Calculated properties

Q: What does MS-B86bl give for tetragonal FeRhPt [I4mm, tetragonal] (remark: not the ground state)?
A: The density of states N(E) averaged over approximately E_F ± 0.2 eV is 1.219 states/eV per atom, the mean carrier speed at the Fermi energy is 3.428 10⁵ m/s, the DOS spin polarization near E_F is 14.67 % and the largest local spin magnetic moment μ_spin is 3.064 Bohr magnetons.